Y-Mn-Ga compound YMn₂Ga₄ (space group No. 139), (101) facet, film thickness 8.0 Å | DFT-HSE06 (remark: doubtful: it includes the strain energy of another functional's geometry) | surface energy 0.77 J/m^2
Zr3O2 (space group R-3c), (10-11) surface, 13.8 Å film | MS-PBEl (remark: doubtful: it includes the strain energy of another functional's geometry) | surface energy 1.59 J/m^2